DFT results

Compound; Symmetry; Case; Functional; Remark; Result
Cu2CdS4; I41/a; -; SevenNet-l3i5 (machine-learned potential); doubtful: it relaxed to a cell whose proportions differ from the given one's by over 8%; "C11 86.71 GPa; C12 49.95 GPa; C13 47.92 GPa; C33 104.2 GPa; C44 -13.60 GPa"
Au5Ag4Bi; No. 156; -; PET-OMAD-S (machine-learned potential); -; "C11 112.3 GPa; C12 112.4 GPa; C13 85.35 GPa; C33 100.6 GPa; C44 6.67 GPa"
Lu5CSe4; No. 79; in the La5CSe4 lattice; SevenNet-0 (machine-learned potential); -; "C11 8.89 GPa; C12 3.11 GPa; C13 16.22 GPa; C33 35.83 GPa; C44 21.68 GPa"
Y2Pt6B; No. 225; -; PBEsol; doubtful: the cell is unstable against strain in DFT; "C11 230.5 GPa; C12 183.1 GPa; C44 -66.04 GPa"
Sc5PdSi4; P4/mmm; -; PBEsol; doubtful: the cell is unstable against strain in DFT; "C11 63.44 GPa; C12 170.1 GPa; C13 73.78 GPa; C33 122.0 GPa; C44 9.90 GPa"
YZn2O6; No. 162; -; PET-OMat-S (machine-learned potential); doubtful: it relaxed to a cell whose proportions differ from the given one's by over 8%; "C11 81.95 GPa; C12 145.6 GPa; C13 70.91 GPa; C33 84.21 GPa; C44 42.32 GPa"
TiPdSi; No. 129; -; SevenNet-0 (machine-learned potential); doubtful: the cell is unstable against strain in DFT; "C11 140.9 GPa; C12 121.0 GPa; C13 126.9 GPa; C33 298.7 GPa; C44 -204.6 GPa"
Co2AuCu2In; No. 156; -; PET-OMat-S (machine-learned potential); -; "C11 213.9 GPa; C12 111.9 GPa; C13 79.48 GPa; C33 245.6 GPa; C44 27.48 GPa"
CuSc4AlTe8; No. 111; -; PET-OMat-S (machine-learned potential); -; "C11 20.20 GPa; C12 12.79 GPa; C13 15.26 GPa; C33 27.30 GPa; C44 -6.21 GPa"
Zr4CoGa; No. 124; -; PET-OMat-S (machine-learned potential); -; "C11 153.7 GPa; C12 87.30 GPa; C13 64.62 GPa; C33 142.4 GPa; C44 41.25 GPa"
RuPt2AgIr4; No. 166; -; MACE-MPA-0 (machine-learned potential); -; "C11 294.3 GPa; C12 254.4 GPa; C13 159.3 GPa; C33 238.9 GPa; C44 -44.37 GPa"
Hf3SiO8; No. 121; -; SevenNet-l3i5+D3(BJ) (machine-learned potential); doubtful: the cell is unstable against strain in DFT; "C11 286.9 GPa; C12 296.1 GPa; C13 142.4 GPa; C33 340.3 GPa; C44 -18.37 GPa"
CsCuBr2I; I4/mmm; -; r2SCAN; doubtful: the cell is unstable against strain in DFT; "C11 31.16 GPa; C12 5.24 GPa; C13 4.43 GPa; C33 28.18 GPa; C44 5.31 GPa"
Cu3P; No. 221; -; LDA; doubtful: the cell is unstable against strain in DFT; "C11 207.9 GPa; C12 10.83 GPa; C44 -6.46 GPa"
CdHfN2; No. 156; in the ZnHfN2 lattice; r2SCAN; -; "C11 461.1 GPa; C12 204.0 GPa; C13 231.4 GPa; C33 490.7 GPa; C44 -97.42 GPa"
SiCl4; No. 217; -; vdW-DF3-opt2; -; "C11 5.02 GPa; C12 6.19 GPa; C44 6.58 GPa"